DFT results

PdFeZr2 (P4/mmm), spins parallel; DFT (LDA) (remark: doubtful); magnetic moment: 0.1 μB/atom
TiYF6 (Fm-3m), -1% biaxial strain in the (110) plane; DFT-PBEsol; magnetic moment: 0.1 μB/atom
NiCoFe2Mn (Fmm2), +2% uniaxial strain along [010], other dimensions held; HSE12s; magnetic moment: 2.5 μB/atom
Co3NbSi2 (P4/mmm), on the lattice of NbCo3Al2; DFT (r2SCAN); magnetic moment: 0.3 μB/atom
ZnNi2Co (P4/mmm); PBEsol+SOC; magnetic moment: 0.6 μB/atom
Ni8Co2Ir (C2/m); DFT-PBEsol; magnetic moment: 0.8 μB/atom
CrAs2 (Pnn2); hybrid DFT (HSE06); magnetic moment: 0.0 μB/atom
sodium hexafluoroiridate(IV) (Na2IrF6) (P-31m), at 15 GPa; PBEsol+SOC; magnetic moment: 0.0 μB/atom
Fe2Y4Cd3 (P2/m), spins ferromagnetic; HISS; magnetic moment: 0.4 μB/atom
nickel orthosilicate spinel, -1% uniaxial strain along [111]; r2SCANh; magnetic moment: 0.6 μB/atom
Rb3MnO4 (I-42m); PBEsol+SOC; magnetic moment: 0.2 μB/atom
Cr2WCo5 (Cmmm); AM05; magnetic moment: 0.0 μB/atom
Ru5Co3Ni2 (Amm2), Amm2 order with 30% unlike pairs; DFT-PBEsol; magnetic moment: 0.5 μB/atom
MnSrSb2 (P4/nmm), +1.5% biaxial strain in the (001) plane; DFT (LDA); magnetic moment: 0.0 μB/atom
manganese selenide (MnSe) (P6_3/mmc), spins up-down-up-down; hybrid DFT (HSE06); magnetic moment: 0.0 μB/atom
Au5Co (Cmmm); DFT (LDA) (remark: not the ground state); magnetic moment: 0.3 μB/atom
Cr2Se2ClI (Pmm2), +1% biaxial strain in the (001) plane; DFT (r2SCAN); magnetic moment: 1.0 μB/atom
Ag3V (P6_3/mmc); DFT (r2SCAN); magnetic moment: 0.0 μB/atom
RhSrBr6 (R-3m); DFT (r2SCAN); magnetic moment: 0.1 μB/atom
Ag2CrS2F (P-3m1), spins up-up-down-down; DFT (r2SCAN); magnetic moment: 0.0 μB/atom
Ni6CoSb (P4/mmm), -0.5% biaxial strain in the (110) plane; GAM; magnetic moment: 0.6 μB/atom
Co3Ir3W2 (P-6m2); DFT (r2SCAN); magnetic moment: 0.4 μB/atom
SnAlMn (P4/nmm); TASK; magnetic moment: 1.0 μB/atom
CoFe7 (Pmmm), on the lattice of Fe7Pt; hybrid DFT (HSE06); magnetic moment: 2.7 μB/atom